hybrid DFT (HSE06) predicts that ordered Sc₀.₂Al₀.₈N in Imm2 has a cell volume per atom of 11 A^3/atom. LDA+U gives a sheet of CuO2 in R-3m (2 layers) a vacuum work function of 8.0 eV. r2SCAN+rVV10 predicts that the point defect Srᵢ⁰ in NaSrCuF₆ in P312 (27-site supercell) has a total spin magnetic moment of the cell of 4 μB and a highest spin magnetic moment among all atomic sites of 1.230 μB. AM05 gives the point defect Bi_Ge in Pd₂Ge in I4/mmm (1 out of 8) a density of states within about 0.4 eV of the Fermi energy of 0.380 states/eV per atom. DFT (r2SCAN) gives the Mg₂Sc₂Ir₄B (101) surface in I4/mmm (t_film = 18.7 Å) a mean distance to the closest neighbouring atom of 2.276 Å, an extent of the slab's atomic coordinates along the surface normal of 17.87 Å and a minimum nearest-neighbour distance of 2.054 Å. hybrid DFT (HSE06) gives a neutral Co-on-Ni antisite (site 1 of 4) in Co3Ni4Al7 in Pm (28-atom cell) a spin polarisation in the vicinity of the Fermi level of 14.60 %, a total spin magnetic moment of the cell of 8.362 μB and a highest spin magnetic moment among all atomic sites of 1.286 μB. DFT-PBEsol gives the (100) surface of CaAlSiN3 in P21 (4.9 Å film) a surface formation energy of 1.5 J/m². DFT (LDA) predicts that the Al₂GaPAs₂ (010) surface in Imm2 (t_film = 11.9 Å) has an E_vac − E_VBM of 5.4 eV. HISS gives P substituting for Ga in alpha-Ga2O3 in R-3c (1 in 16) (remark: doubtful) a computed maximum bandgap in the neighbourhood of the Fermi energy of 3.019 eV. Measurements on undoped Ga2O3 (α, corundum, R-3c) find a band gap of 5.1 eV. DFT (r2SCAN) predicts that Ta₉Mo in C2/m has a cell volume per atom of 18 A^3/atom. DFT-PBEsol gives NaBC in P6̄m2 a bulk modulus K of 140 GPa. DFT (LDA) predicts that the (001) surface of Mg4YAg in Pmma (22.9 Å film) has a vacuum work function of 2.9 eV. hybrid DFT (HSE06) predicts that Zn₃Ga₂Ge₃N₈ in P4̄ has a computed maximum bandgap in the neighbourhood of the Fermi energy of 2.730 eV and a computed HOMO-LUMO gap of 2.730 eV. DFT-PBEsol gives the point defect C_N (site 4 of 6) in HfZr₄MoN₆ in P3m1 (1 out of 24) a density of states within about 0.4 eV of the Fermi energy of 0.402 states/eV per atom. hybrid DFT (HSE06) predicts that the point defect Se_Ru in Ba₂LaRuO₆ in R3̄ (1 out of 4) (remark: not the ground state) has a total spin magnetic moment of the cell of 4 μB and a highest spin magnetic moment among all atomic sites of 1.046 μB. MACE-MPA-0 (machine-learned potential) gives the point defect V_Pd⁰ (4-fold site) in YPd₃Al₂ in P6₃/mmc (36-atom supercell, referenced to the pure elements) a defect formation energy of 2.0 eV. DFT-PBEsol predicts that In substituting for Fe in Ba3UFeSe6 in R-3c (1 in 4) (remark: not the ground state) has a density of states within about 0.4 eV of the Fermi energy of 0.794 states/eV per atom, a spin polarisation in the vicinity of the Fermi level of 47.07 %, a total spin magnetic moment of the cell of 17.48 μB and a highest spin magnetic moment among all atomic sites of 2.955 μB. HISS+SOC predicts that a sheet of Sn2PtSe6 in C2/m (1 layer) has a computed electronic band gap of 2.0 eV. hybrid DFT (HSE06) predicts that the NiAg₂Zn₅ (100) surface in I4/mmm (t_film = 6.0 Å) has a vacuum work function of 4.5 eV. HSE06+D3(BJ) gives Zr₂TaS₆ in C2/m (remark: doubtful: it includes the strain energy of another functional's geometry) a formation enthalpy of -1.6 eV per atom. SCAN+rVV10 predicts that the (001) surface of Ta3Mo in Pmma (9.2 Å film) (remark: doubtful: it includes the strain energy of another functional's geometry) has a surface formation energy of 2.8 J/m². hybrid DFT (HSE06) gives RbTlO in C2/m a computed electronic band gap of 1.9 eV. PET-MAD-S 1.6 (machine-learned potential) predicts that Cs2InBr5 in P4/mmm has an isotropic shear modulus μ (Hill approximation) of 5.43 GPa, a Young's modulus (Voigt–Reuss–Hill average) of 14.10 GPa, a C11 of 22.00 GPa, a C12 of 1.98 GPa, a C13 of 5.70 GPa and a C33 of 40.82 GPa. DFT (r2SCAN) predicts that a neutral P interstitial in RhAgP2O8 in P-1 (36-atom cell, from the pure elements) has a defect formation energy of -2.2 eV. rev-vdW-DF2 gives a (100)-oriented slab of Sc₂Se (around 7 angstroms thick, outermost scandium swapped out for silver) a computed electronic band gap of 0.0 eV. AM05 predicts that Y₁₆Sc₃Al₅O₃₆ in P1 has a m_e* of 0.59 m_0. DFT-PBEsol gives the point defect La_Ca in CaPd₄P₂ in P4₂/mnm (1 out of 4) a density of states within about 0.4 eV of the Fermi energy of 0.531 states/eV per atom. HISS predicts that the (100) surface of K2Sn3Te5 in C2/m (13.6 Å film) (remark: doubtful: it includes the strain energy of another functional's geometry) has a surface formation energy of 0.1 J/m². HSEsol gives the LiMnF₄ (010) surface in P2₁/c (t_film = 9.3 Å) a highest spin magnetic moment among all atomic sites of 3.450 μB. DFT (r2SCAN) predicts that the Pt₆Ni₂Al (100) surface in C2/m (t_film = 8.1 Å) has a vacuum work function of 4.8 eV. DFT (r2SCAN) predicts that Cs₂AgCoI₄Cl₂ in C2/m has a ΔE_mix vs. P3̄m1 Cs₂AgCoCl₆ and P3̄m1 Cs₂AgCoI₆ of 2.294 meV/atom. DFT (r2SCAN) predicts that the point defect V_Au⁰ (site 2 of 2) in MnAu₂ in Pnma (Au-rich environment, 24 atoms per supercell) has a defect formation energy of 0.9 eV.